Simulation summary

## V_O–F complex near the m-HfO2(001)/a-SiO2 interface, 2.0 angstroms inside the SiO2 (amorphous) from interface 1
HSE results
remark: one site in one model; not checked against measurements
passivation reaction energy (negative if exothermic) exchanging atoms with F2 molecules (Fermi level at mid-gap of monoclinic HfO2): -4.71 eV
passivation reaction energy (negative if exothermic) from HF, releasing 1/2 H2 (Fermi level at mid-gap of monoclinic HfO2): -1.81 eV

## an O vacancy with added F near the interface of amorphous ZrO2 on amorphous Al2O3, 5.2 Å into the amorphous Al2O3 from interface 1
r²SCAN results
remark: one site in one model; a nearby site is lower; a lower state of another sort isn't counted; not checked against measurements
E_reaction (passivation, F2 reservoir) at E_F = E_midgap of amorphous ZrO2, negative for exothermic: -6.37 eV
energy of reaction for passivation from HF with 1/2 H2 given off, Fermi energy at midgap of amorphous ZrO2 (negative = exothermic): -3.56 eV